First-principles data

formula; case; method; remark; longest Ta–C bond in the adsorbed species [Å]; longest Ta–Cl bond in the adsorbed species [Å]
Ta(CH3)3Cl2 adsorbed on Si-terminated TaSi2(10-12) precovered with 7.9 Cl per nm²; 1.53 nm² cell; rev-vdW-DF2; "the surface itself rearranges; the layer rearranges into a lower form than its reference; may include a further rebuilding of the surface"; 2.16; 2.33